Calculated properties

Compound; Symmetry; System; Functional; Remark; Top optical phonon [cm⁻¹]
Pb5Se4Te; C2/m; uniaxial ε_[001] = +1.5%, ε_⊥ = 0; DFT-r2SCAN; without LO-TO splitting; 131